compound & space group & case & method & remark & result \\
\hline
Ga$_3$Pd$_2$RhSc$_3$(10-10) slab & P-62m & 19.0 Å film & r²SCAN & - & surface energy 1.71 J/m² \\
In$_5$Ti$_2$ & P4/mbm & tin substituting for titanium (Sn$_{Ti}$), 1 in 8 & HSE & doubtful: it includes the strain energy of another functional's geometry & substitution energy 1.71 eV \\
SiGeO$_4$ & Cmmm & neutral vacancy on the oxygen sublattice (V$_{O}$) (next to 1 Ge and 2 Si), 24-atom cell, from the pure elements & GGA-PBEsol & - & formation energy 4.82 eV \\
AgMg$_2$BaGe & I4mm & neutral vacancy on the germanium sublattice (V$_{Ge}$), 25-atom cell & r2SCAN-L & - & density of states within about 0.4 eV of the Fermi level 0.476 states/eV per atom \\
VCa$_5$O$_6$ & C2/m & neutral vacancy on the calcium sublattice (v$_{Ca}$) (site 2 of 3), 36-atom cell, from the pure elements & GGA-PBEsol & not the ground state & formation energy 2.21 eV \\
Rh$_5$Ge$_3$(100) slab & Pbam & 13.5 Å film & r²SCAN & - & mean distance to the nearest neighbour 2.435 Å; distance between the film's outermost nuclei 12.43 Å; shortest distance between two atoms 2.362 Å \\
AlFe$_2$Mo(110) slab & Fm-3m & 8.2 Å film & GGA-PBEsol & not the ground state & mean distance to the nearest neighbour 2.416 Å; distance between the film's outermost nuclei 6.497 Å; shortest distance between two atoms 2.354 Å \\
NiRh$_5$Ir$_4$(110) slab & P4/mmm & 5.7 Å film & HSE & doubtful: it includes the strain energy of another functional's geometry & surface energy 2.78 J/m² \\